DFT results

| Crystal | Space group | measured | Functional | Result |
|---|---|---|---|---|
| tetragonal BaIrIn₆ | P4/mmm, No. 123 | - | r2SCAN meta-GGA | imaginary part of the interband dielectric function at 3 eV 12; imaginary part of the interband dielectric function at 5 eV 6.0 |
| orthorhombic CsK₂TeCl | Cmcm, No. 63 | - | r2SCAN+rVV10 | energy spacing of the two uppermost valence bands 0.00 eV |
| rhombohedral NiCo₃Cr₈S₁₆ | R3m, No. 160 | - | r2SCAN meta-GGA | zz component of the Ni electric-field-gradient tensor in its principal axis system -5.24 ×10²¹ V/m²; ηQ(Ni) 0.00; modulus of the nickel nuclear quadrupole coupling e²Qq/h 20.5 MHz; highest Ni NQR frequency 10.3 MHz |
| monoclinic CuIn₅Se₈ | C2, No. 5 | - | r2SCAN+rVV10 | atomic volume 27.4 Å^3/atom |
| Hf3V8Mo | P3m1 | - | r2SCAN meta-GGA | n(Hf 5d) per atom summed over filled states 3.1; centroid of the occupied Hf 5d PDOS (EF = 0) -1.31 eV; n(V 3d) per atom summed over filled states 4.0; centroid of the occupied V 3d PDOS (EF = 0) -1.12 eV; n(Mo 4d) per atom summed over filled states 5.3; centroid of the occupied Mo 4d PDOS (EF = 0) -1.58 eV |
| alpha-Fe2O3 | R-3c | refractive index 3.22 (hematite, single crystal, at 589 nm, in the basal plane, relative to air), refractive index 2.94 (hematite, single crystal, at 589 nm, along c, 298 K) | r2SCAN+U shifted to the HSE06 gap | ordinary refractive index at 589 nm 2.56; refractive index along the c axis at 589 nm 2.40 |
| Y3Ni2Ge7 | Cmmm | - | r2SCAN meta-GGA | atomic volume 18.3 Å^3/atom |
| monoclinic C₈H₁₆N₂O₈S₂ | P2₁/c, No. 14 | - | r2SCAN+rVV10 | mean C Bader volume 9.0 Å³; mean H Bader volume 5.0 Å³; mean O Bader volume 17.4 Å³; mean N Bader volume 13.2 Å³; mean S Bader volume 3.7 Å³ |